Computed values

m-HfO2, N-for-O substitution next to a Nb-for-Hf substitution, charge 0, on the O site with 4 Hf at 2.14 to 2.25 Å, atom: Nb with 1 N at 1.94 Å and 6 O at 1.98 to 2.24 Å, part of the defect by PBEsol ΔSCF on r²SCAN geometries (remark: such values missed their lab check, which had only other elements) -> Nb 3d core-level binding energy shift relative to substitutional Nb on the Hf site in charge state +1 -0.91 eV